hcp copper by r2SCAN meta-GGA -> E_form 0.01 eV/atom
lanthanum dimolybdate (P1) by r2SCAN meta-GGA -> effective mass of holes at 2° to the a-axis 1.3 m0, effective hole mass along a direction 10 degrees from the crystallographic b axis 15 m0, hole effective mass at 10° from the c* axis 21 m0
anglesite (lead sulphate) by r2SCAN meta-GGA -> electron effective mass along [100] 0.62 m0, me* along c 0.89 m0, conduction-band effective mass along b 1.1 m0
MoCrSi₄ (C2/m) by r2SCAN meta-GGA -> electric field gradient (EFG) Vzz at molybdenum nuclei -8.53 ×10²¹ V/m², η of the EFG at Mo 0.34, unsigned quadrupole coupling constant (QCC) of Mo 4.54 MHz, highest-frequency Mo NQR line 1.33 MHz, electric field gradient (EFG) Vzz at chromium nuclei -3.41 ×10²¹ V/m², η of the EFG at Cr 0.60
CsIr₂Sb₂ (I4/mmm) by r²SCAN+rVV10 -> E_form -0.37 eV/atom
K₃NaCe₂S₆ (C2/m) by r²SCAN+rVV10 shifted to the HSE06 gap -> refractive index along c* at a wavelength of 589 nm 2.29, refractive index nb at 589 nm 2.60, refractive index at 589 nm for light polarized along a 2.61
C₄H₂₁NO₆ (P2₁/m) by r²SCAN+rVV10 -> elastic modulus c11 21.3 GPa, elastic modulus c12 8.7 GPa, elastic modulus c13 10.7 GPa, elastic modulus c22 32.6 GPa, elastic modulus c23 11.3 GPa, elastic modulus c33 29.9 GPa
Zr₃Co₂Au₃ (P6̄2m) by r2SCAN meta-GGA -> electric field gradient (EFG) Vzz at zirconium nuclei 4.47 ×10²¹ V/m², η of the EFG at Zr 0.06, unsigned quadrupole coupling constant (QCC) of Zr 19.0 MHz, highest-frequency Zr NQR line 5.70 MHz, electric field gradient (EFG) Vzz at cobalt nuclei 7.49 ×10²¹ V/m², η of the EFG at Co 0.00
La₂Y₃Ru₂ (C2/m) by r2SCAN meta-GGA -> interband contribution to ε2 at 3 eV 15, interband contribution to ε2 at 5 eV 5.6
MnTeO₂ (R3̄m) by r²SCAN+U -> electric field gradient (EFG) Vzz at manganese nuclei 2.28 ×10²¹ V/m², η of the EFG at Mn 0.07, unsigned quadrupole coupling constant (QCC) of Mn 18.2 MHz, highest-frequency Mn NQR line 5.45 MHz, electric field gradient (EFG) Vzz at tellurium nuclei 44.5 ×10²¹ V/m², η of the EFG at Te 0.01
Li₄RhOsO₆ (C2) by r2SCAN meta-GGA -> E_form -1.69 eV/atom
V11W2 (R-3m) by r2SCAN meta-GGA (remark: metallic, and in good metals electrons carry most of the heat) -> Pugh's ratio B/G 2.65, longitudinal sound velocity 5.63 km/s, transverse sound velocity 2.82 km/s, Debye-averaged speed of sound 3.16 km/s, Debye temperature 391 K, minimal lattice thermal conductivity (k_min) 1.1 W m-1 K-1
PtSc₇Br₁₂ (R3̄) by r²SCAN+rVV10 shifted to the HSE06 gap -> ordinary refractive index at 589 nm 2.93, refractive index along the c axis at 589 nm 1.40
La₅PdSe₄ (I4/mmm) by r²SCAN+rVV10 -> average partial charge on lanthanum by Bader partitioning 1.53 e, average partial charge on palladium by Bader partitioning -1.62 e, average partial charge on selenium by Bader partitioning -1.51 e
Ca₂Sc₄P₃O₂ (I4/mmm) by r2SCAN meta-GGA (remark: metallic, and in good metals electrons carry most of the heat) -> Pugh's ratio B/G 1.71, longitudinal sound velocity 7.33 km/s, transverse sound velocity 4.20 km/s, Debye-averaged speed of sound 4.67 km/s, Debye temperature 532 K, minimal lattice thermal conductivity (k_min) 1.3 W m-1 K-1
TiCuZn (P6̄m2) by r2SCAN meta-GGA -> atomic volume 13.8 A^3/atom
AgZnGaSe₃ (Cm) by r²SCAN+rVV10 -> pressure coefficient of the band gap dE_g/dP 50.6 meV/GPa, computed hydrostatic deformation potential of the gap (dE_g/dlnV) -3.17 eV, computed slope of the minimum direct gap vs. ln(V/V0) -3.17 eV, incompressibility K 62.6 GPa
K₂LaNpS₄ (P2/m) by r²SCAN+rVV10 -> hole effective mass along b 2.1 m0
Ti₂MnSi₃ (P6₃/mmc) by r2SCAN meta-GGA -> normalized volume derivative of the magnetic moment, (V/M)(dM/dV) 5.94, incompressibility K 166 GPa
CaLa5S6 (C2/m) by r²SCAN+rVV10 -> average partial charge on calcium by Bader partitioning 1.46 e, average partial charge on lanthanum by Bader partitioning 1.59 e, average partial charge on sulfur by Bader partitioning -1.56 e
AgCmSe2 (P-421m) by r²SCAN+rVV10 -> electric field gradient (EFG) Vzz at silver nuclei 5.45 ×10²¹ V/m², η of the EFG at Ag 0.00, electric field gradient (EFG) Vzz at selenium nuclei 10.5 ×10²¹ V/m², η of the EFG at Se 0.62
Ti₅S₄ (I4/m) by r2SCAN meta-GGA -> shear modulus μ 41.8 GPa, elastic modulus 110 GPa, transverse contraction ratio 0.32, ρ 4.12 g/cc, incompressibility K 102 GPa, universal anisotropy index A^U 3.3
KMo2S4 (P2) by r²SCAN + spin-orbit coupling -> spin-splitting energy ΔE (VB) 0.00 meV, conduction-band spin splitting Δc 0.00 meV
La6Si2Sb (Immm) by r2SCAN meta-GGA -> N(EF) with SOC 0.72 per eV per atom
Ni₃TiSb₂(PO₄)₆ (R3) by r²SCAN+U -> effective density of states at the valence band edge at 300 K 1e+21 cm^-3, energy offset ΔE to the next same-spin valence band 0.00 eV, absolute VBM↑–VBM↓ separation 0.03 eV
ussingite (Na₂AlSi₃O₈(OH)) by r2SCAN meta-GGA -> elastic modulus c24 5.3 GPa, elastic modulus c25 -4.2 GPa, elastic modulus c26 5.5 GPa, elastic modulus c34 6.1 GPa, elastic modulus c35 -1.3 GPa, elastic modulus c36 -5.7 GPa
K₂CeTe₃O₁₂ (R3̄m) by r2SCAN meta-GGA -> electron effective mass m* 1.70 m0
ZnSi₂₃ (Pm3̄n) by r2SCAN meta-GGA -> E(VB) − E(VB−1) 0.00 eV
Ba₄Os₆O₁₈Cl (I23), recoil-free γ-ray resonance absorption by osmium-189 by r2SCAN meta-GGA -> Os IS (vs. 189Ir source) 0.07 mm/s
Sr₂AgAu (Amm2) by r2SCAN meta-GGA -> unscreened intraband plasma energy 4.26 eV, minimum unscreened plasma energy over polarizations 3.68 eV, plasmonic FOM (−Re ε/Im ε) at 633 nm 0.54, total solar absorptance of an opaque surface 38 %, daylight transmittance of a 10 nm film 46 %, average interband ε₂ between 800 and 2500 nm 24
Y₃CrAl₃Si₂ (P6̄2m) by r2SCAN meta-GGA -> maximum spin moment within an atomic sphere 3.06 μB
K₂HgNpO₆ (C2/m) by r2SCAN meta-GGA -> atomic volume 15.6 A^3/atom